Computed values

1. Cu2NdLaO2Te2 (P4mm, tetragonal): r2SCAN meta-GGA ⟨q_Bader⟩(La) 2.01 e, ⟨q_Bader⟩(Nd) 2.08 e, ⟨q_Bader⟩(Cu) 0.23 e, ⟨q_Bader⟩(O) -1.38 e, ⟨q_Bader⟩(Te) -0.90 e
2. RuSc3C4 (C2/m, monoclinic): r2SCAN meta-GGA ⟨q_Bader⟩(Sc) 1.68 e, ⟨q_Bader⟩(Ru) -0.15 e, ⟨q_Bader⟩(C) -1.22 e
3. V4NbN2 (C2/m, monoclinic): r2SCAN meta-GGA ⟨q_Bader⟩(Nb) -0.03 e, ⟨q_Bader⟩(V) 0.87 e, ⟨q_Bader⟩(N) -1.72 e
4. ScK3S3 (C2/m, monoclinic): r2SCAN+rVV10 ⟨q_Bader⟩(K) 0.81 e, ⟨q_Bader⟩(Sc) 1.78 e, ⟨q_Bader⟩(S) -1.41 e
5. La5IrAg2 (Pbam): r2SCAN meta-GGA ⟨q_Bader⟩(La) 1.11 e, ⟨q_Bader⟩(Ir) -2.32 e, ⟨q_Bader⟩(Ag) -1.61 e
6. C17H17NO (P21, monoclinic): r2SCAN+rVV10 ⟨q_Bader⟩(C) 0.08 e, ⟨q_Bader⟩(H) 0.07 e, ⟨q_Bader⟩(O) -1.28 e, ⟨q_Bader⟩(N) -1.30 e
7. AmCaBa2O6 (P21/c, monoclinic): r2SCAN meta-GGA ⟨q_Bader⟩(Ba) 1.59 e, ⟨q_Bader⟩(Ca) 1.58 e, ⟨q_Bader⟩(Am) 2.48 e, ⟨q_Bader⟩(O) -1.21 e
8. K4CaU3O12 (Im-3m): r2SCAN meta-GGA ⟨q_Bader⟩(K) 0.86 e, ⟨q_Bader⟩(Ca) 1.63 e, ⟨q_Bader⟩(U) 2.98 e, ⟨q_Bader⟩(O) -1.17 e
9. CaScIn4O8 (R3m): r2SCAN meta-GGA ⟨q_Bader⟩(Ca) 1.59 e, ⟨q_Bader⟩(Sc) 2.11 e, ⟨q_Bader⟩(In) 1.79 e, ⟨q_Bader⟩(O) -1.36 e
10. Al4In2La3 (C2/m, monoclinic): r2SCAN meta-GGA ⟨q_Bader⟩(La) 1.42 e, ⟨q_Bader⟩(In) -1.74 e, ⟨q_Bader⟩(Al) -0.19 e
11. PuAg2SrCl8 (P-1, triclinic): r2SCAN+U ⟨q_Bader⟩(Ag) 0.68 e, ⟨q_Bader⟩(Sr) 1.64 e, ⟨q_Bader⟩(Pu) 2.27 e, ⟨q_Bader⟩(Cl) -0.66 e
12. ReY2C2 (Pnma, orthorhombic): r2SCAN meta-GGA ⟨q_Bader⟩(Y) 1.73 e, ⟨q_Bader⟩(Re) 0.00 e, ⟨q_Bader⟩(C) -1.73 e
13. SrBa2S3 (Immm, orthorhombic): r2SCAN+rVV10 ⟨q_Bader⟩(Ba) 1.45 e, ⟨q_Bader⟩(Sr) 1.54 e, ⟨q_Bader⟩(S) -1.48 e
14. Ga3MgCa3 (Cmcm, orthorhombic): r2SCAN meta-GGA ⟨q_Bader⟩(Ca) 1.34 e, ⟨q_Bader⟩(Mg) 1.18 e, ⟨q_Bader⟩(Ga) -1.73 e
15. Nb2Ti2SrO6 (P4/mmm, tetragonal): r2SCAN+U ⟨q_Bader⟩(Sr) 1.67 e, ⟨q_Bader⟩(Ti) 1.97 e, ⟨q_Bader⟩(Nb) 1.20 e, ⟨q_Bader⟩(O) -1.34 e
16. Ir5AuS8 (F-43m, cubic): r2SCAN meta-GGA ⟨q_Bader⟩(Au) 0.21 e, ⟨q_Bader⟩(Ir) 0.55 e, ⟨q_Bader⟩(S) -0.37 e
17. Sc2Rh4Pt2B (I4/mmm): r2SCAN meta-GGA ⟨q_Bader⟩(Sc) 1.68 e, ⟨q_Bader⟩(Rh) -0.46 e, ⟨q_Bader⟩(Pt) -0.89 e, ⟨q_Bader⟩(B) 0.28 e
18. Al3Rh7 (C2/m, monoclinic): r2SCAN meta-GGA ⟨q_Bader⟩(Rh) -0.89 e, ⟨q_Bader⟩(Al) 2.07 e
19. AuPd3B (Pm-3m, cubic): r2SCAN meta-GGA ⟨q_Bader⟩(Pd) 0.01 e, ⟨q_Bader⟩(Au) -0.18 e, ⟨q_Bader⟩(B) 0.15 e
20. Pd2BaP (Cmmm, orthorhombic): r2SCAN meta-GGA ⟨q_Bader⟩(Ba) 1.29 e, ⟨q_Bader⟩(Pd) -0.41 e, ⟨q_Bader⟩(P) -0.47 e
21. ScN2H6Cl3 (P-1, triclinic): r2SCAN+rVV10 ⟨q_Bader⟩(Sc) 2.05 e, ⟨q_Bader⟩(N) -1.23 e, ⟨q_Bader⟩(H) 0.43 e, ⟨q_Bader⟩(Cl) -0.72 e
22. ScPTe (Pmm2, orthorhombic): r2SCAN+rVV10 ⟨q_Bader⟩(Sc) 1.63 e, ⟨q_Bader⟩(P) -0.64 e, ⟨q_Bader⟩(Te) -0.99 e
23. Ni2La3P2N3 (I4/mmm, tetragonal): r2SCAN meta-GGA ⟨q_Bader⟩(La) 1.75 e, ⟨q_Bader⟩(Ni) 0.00 e, ⟨q_Bader⟩(P) 0.24 e, ⟨q_Bader⟩(N) -1.91 e
24. Mo3CuNa4O12 (P-1, triclinic): r2SCAN+U ⟨q_Bader⟩(Na) 0.90 e, ⟨q_Bader⟩(Cu) 1.31 e, ⟨q_Bader⟩(Mo) 2.75 e, ⟨q_Bader⟩(O) -1.10 e